Calculated properties

Compound, Symmetry, Method, Remark, Energy of mixing from GaAl2N3 and InAl2N3 in the Pm structure [meV/atom]
Al₄GaInN₆, No. 6, DFT-LDA, doubtful: it includes the strain energy of another functional's geometry, 10.70